{"formula": "Ta_Ge-doped rutile-type GeO2 (P42/mnm) at 2.08% Ge-site occupancy (7.5×10^20 cm^-3)", "case": "non-SOC calculation, ordered array of neutral impurities, host at its undoped r2SCAN lattice constants", "xc": "LAK on r²SCAN geometries", "remark": "not checked against measurements; dopant states pin the Fermi level, so the carrier count is an estimate", "mean energy of the lowest minority-spin Ta d level in the conduction band above the valence band edge [eV]": 5.13, "bottom of the lowest minority-spin Ta d level in the conduction band, above the valence band edge [eV]": 4.98, "E_top − E_VBM of the lowest minority-spin Ta d resonance in the conduction band [eV]": 5.37, "filling of the lowest minority-spin Ta d level in the conduction band [%]": 0.0, "Ta contribution to the lowest Ta d level in the conduction band, minority-spin channel [%]": 49}